At the HSE06 level, Mn$_6$Cd$_2$CN [P4/mmm, #123] shows a net magnetic moment μ of 2.2 μB per atom.